Simulation summary

With ωB97M-V//ωB97X-D3(BJ), we obtain for the CO⁺ + Ni(C2H4)(CO)2 + 2e⁻ fragmentation channel of gas-phase Ni(C2H4)(CO)3 under electron impact (remark: not checked against measurements) a thermochemical threshold energy at 0 K of 14.76 eV.
Calculations on e + OsF5 → F + OsF4+ + 2e (dissociative ionization, gas phase) with PBE0-D3(BJ)//ωB97X-D3(BJ) (remark: not checked against measurements; a ground state's spin is unsure) yield a thermochemical threshold energy at 0 K of 14.24 eV.
With B2GP-PLYP-D3(BJ)//ωB97X-D3(BJ), we obtain for the gas-phase dissociative ionization e⁻ + Ti(NEtMe)4 → Ti(NEtMe)3 + NEtMe⁺ (rearranged) + 2 e⁻ (remark: not checked against measurements) a thermochemical threshold energy at 0 K of 8.82 eV.
With PBE0-D3(BJ)//ωB97X-D3(BJ), we obtain for the gas-phase dissociative ionization e⁻ + HfMeF3 → HfF3 + CH3⁺ + 2 e⁻ (remark: not checked against measurements) a thermochemical threshold energy at 0 K of 13.36 eV.
With CCSD(T)//ωB97X-D3(BJ), we obtain for the gas-phase dissociative electron attachment e⁻ + AsH2(OMe) → AsH2⁻ + OCH3 (remark: not checked against measurements) a thermochemical threshold energy at 0 K of 1.65 eV.
With B2GP-PLYP-D3(BJ)//ωB97X-D3(BJ), we obtain for the gas-phase ion-pair formation e⁻ + ZnH(OtBu) → ZnH⁻ + OtBu⁺ (rearranged) + e⁻ (remark: not checked against measurements) a thermochemical threshold energy at 0 K of 9.00 eV.
With ωB97M-V//ωB97X-D3(BJ), we obtain for the gas-phase dissociative ionization e⁻ + SiOBr → SiO⁺ + Br + 2 e⁻ (remark: not checked against measurements) a thermochemical threshold energy at 0 K of 12.54 eV.
With ωB97M-V//ωB97X-D3(BJ), we obtain for the gas-phase dissociative electron attachment e⁻ + 4-FC6H4NH2 → C6H5FN (SMILES [NH]c1ccc(F)cc1) + H⁻ (parent molecule: 4-fluoroaniline) (remark: not checked against measurements) a thermochemical threshold energy at 0 K of 3.07 eV.
With r2SCAN-D4//ωB97X-D3(BJ), we obtain for the gas-phase dissociative electron attachment e⁻ + GaMe3(OH2) → GaMe2(OH2) + CH3⁻ (remark: not checked against measurements) a thermochemical threshold energy at 0 K of 3.19 eV.
With r2SCAN-D4//ωB97X-D3(BJ), we obtain for the gas-phase dissociative ionization e⁻ + WF5(OtBu) → WF4(OtBu) + F⁺ + 2 e⁻ (remark: not checked against measurements) a thermochemical threshold energy at 0 K of 22.98 eV.
With r2SCAN-D4//ωB97X-D3(BJ), we obtain for the dipolar dissociation (DD) channel e⁻ + SiH2(OH)2 → H⁻ + [SiH(OH)2]⁺ + e⁻ (gas phase) (remark: not checked against measurements) a thermochemical threshold energy at 0 K of 10.11 eV.
Calculations on the gas-phase dissociative ionization e⁻ + RhOI2 → RhOI + I⁺ + 2 e⁻ with r2SCAN-D4//ωB97X-D3(BJ) (remark: not checked against measurements; includes a large, rough spin-orbit shift) yield a thermochemical threshold energy at 0 K of 12.68 eV.
With PBE0-D3(BJ)//ωB97X-D3(BJ), we obtain for the gas-phase dissociative ionization e⁻ + IrO2Br2 → IrO2Br + Br⁺ + 2 e⁻ (remark: not checked against measurements) a thermochemical threshold energy at 0 K of 12.85 eV.
Calculations on RuCl2⁻ formation from gaseous RuCl2(CO) by electron-induced dipolar dissociation with loss of CO⁺ with B2GP-PLYP-D3(BJ)//ωB97X-D3(BJ) (remark: not checked against measurements) yield a thermochemical threshold energy at 0 K of 12.73 eV.
With B2GP-PLYP-D3(BJ)//ωB97X-D3(BJ), we obtain for the gas-phase ion-pair formation e⁻ + SnMe3Ph → SnMe2Ph⁺ + CH3⁻ + e⁻ (remark: not checked against measurements) a thermochemical threshold energy at 0 K of 9.00 eV.
Calculations on the gas-phase dissociative electron attachment e⁻ + GeMe(OH)3 → GeMe(OH)2 + OH⁻ with ωB97M-V//ωB97X-D3(BJ) (remark: not checked against measurements) yield a thermochemical threshold energy at 0 K of 2.82 eV.
With ωB97M-V//ωB97X-D3(BJ), we obtain for the C2H4⁺ + Mo(CO)5 + 2e⁻ fragmentation channel of gas-phase Mo(C2H4)(CO)5 under electron impact (remark: not checked against measurements) a thermochemical threshold energy at 0 K of 11.42 eV.
With PBE0-D3(BJ)//ωB97X-D3(BJ), we obtain for the loss of F⁻ from BHF2 on gas-phase electron attachment to leave neutral BHF (remark: not checked against measurements) a thermochemical threshold energy at 0 K of 4.01 eV.
With B2GP-PLYP-D3(BJ)//ωB97X-D3(BJ), we obtain for dissociative ionization of gaseous Hf(NCO) by electron impact yielding Hf⁺ + NCO + 2 e⁻ (remark: not checked against measurements; an atom's spin-orbit lowering may be too small) a thermochemical threshold energy at 0 K of 11.91 eV.
With r2SCAN-D4//ωB97X-D3(BJ), we obtain for the gas-phase dissociative electron attachment e⁻ + Mo(NMe2)4 → Mo(NMe2)3 + NMe2⁻ (remark: not checked against measurements) a thermochemical threshold energy at 0 K of 2.33 eV.
Calculations on the gas-phase ion-pair formation e⁻ + ZrCl3(OSiMe3) → ZrCl3⁻ + OSiMe3⁺ (rearranged) + e⁻ with r2SCAN-D4//ωB97X-D3(BJ) (remark: not checked against measurements; a ground state's spin is unsure) yield a thermochemical threshold energy at 0 K of 10.49 eV.
Calculations on the gas-phase ion-pair formation e⁻ + PtMe3(OH) → PtMe3⁺ + OH⁻ + e⁻ with PBE0-D3(BJ)//ωB97X-D3(BJ) (remark: not checked against measurements) yield a thermochemical threshold energy at 0 K of 7.92 eV.
With r2SCAN-D4//ωB97X-D3(BJ), we obtain for the gas-phase dissociative electron attachment e⁻ + ZnCl(OPh) → ZnCl⁻ + OPh (remark: not checked against measurements) a thermochemical threshold energy at 0 K of 0.70 eV.
Calculations on the gas-phase dissociative electron attachment e⁻ + GeMeBr → GeMe + Br⁻ with r2SCAN-D4//ωB97X-D3(BJ) (remark: not checked against measurements) yield a thermochemical threshold energy at 0 K of 0.32 eV.
Calculations on the gas-phase dissociative electron attachment e⁻ + Nb(NMe2)2 → Nb(NMe2) + NMe2⁻ with B2GP-PLYP-D3(BJ)//ωB97X-D3(BJ) (remark: not checked against measurements) yield a thermochemical threshold energy at 0 K of 3.24 eV.
With B2GP-PLYP-D3(BJ)//ωB97X-D3(BJ), we obtain for the gas-phase ion-pair formation e⁻ + Pd(allyl)(NH2) → Pd(NH2)⁻ + allyl⁺ + e⁻ (remark: not checked against measurements) a thermochemical threshold energy at 0 K of 9.64 eV.
With CCSD(T)//ωB97X-D3(BJ), we obtain for dissociative electron capture by gaseous Cr(OH)2 to form the Cr(OH)⁻ anion and neutral OH (remark: not checked against measurements) a thermochemical threshold energy at 0 K of 3.51 eV.
Calculations on the gas-phase dissociative electron attachment e⁻ + TaEt → Ta⁻ + C2H5 with PBE0-D3(BJ)//ωB97X-D3(BJ) (remark: not checked against measurements; an atom's spin-orbit lowering may be too small) yield a thermochemical threshold energy at 0 K of 2.19 eV.
With PBE0-D3(BJ)//ωB97X-D3(BJ), we obtain for the gas-phase dissociative ionization e⁻ + SiMe(NH2) → SiMe + NH2⁺ + 2 e⁻ (remark: not checked against measurements) a thermochemical threshold energy at 0 K of 15.48 eV.
Calculations on the dipolar dissociation (DD) channel e⁻ + MoOCl(NH2) → Cl⁻ + [MoO(NH2)]⁺ + e⁻ (gas phase) with CCSD(T)//ωB97X-D3(BJ) (remark: not checked against measurements; some of this molecule's thresholds have a large triples correction; a ground state's spin is unsure) yield a thermochemical threshold energy at 0 K of 8.52 eV.
With ωB97M-V//ωB97X-D3(BJ), we obtain for the dipolar dissociation (DD) channel e⁻ + PHBr2 → H⁻ + [PBr2]⁺ + e⁻ (gas phase) (remark: not checked against measurements) a thermochemical threshold energy at 0 K of 10.67 eV.
Calculations on the gas-phase dissociative electron attachment e⁻ + SiHFClBr → SiHClBr + F⁻ with r2SCAN-D4//ωB97X-D3(BJ) (remark: not checked against measurements) yield a thermochemical threshold energy at 0 K of 3.12 eV.